DFT results

* Pt2AuAl (P4/mmm), on the lattice of Pt2CuAl: DFT-r2SCAN density of states within about 0.2 eV of the Fermi level 0.190 states/eV per atom